DFT results

Calculations on W substituting for V in TaNb2VN4 (P-6m2) (1 in 4) with WC (remark: doubtful: it includes the strain energy of another functional's geometry) yield a substitution energy of 1.21 eV.
Calculations on Cu_Si in nickel disilicide (Fm-3m) (1 in 32) with AM05 (remark: doubtful: it includes the strain energy of another functional's geometry) yield a substitution energy of -0.38 eV.
With r²SCAN, we obtain for Co_Ag in AgGaO4Zn2 (I-42m) (1 in 4) a substitution energy of -0.32 eV.
With rVV10, we obtain for S_Se (site 5 of 6) in Se3TeW2 (P1) (1 in 12) a substitution energy of -0.61 eV.